compound; symmetry; system; method; vacuum work function [eV]
AmP(110) surface; Fm-3m; 8.0 Å film; HSE06; 3.23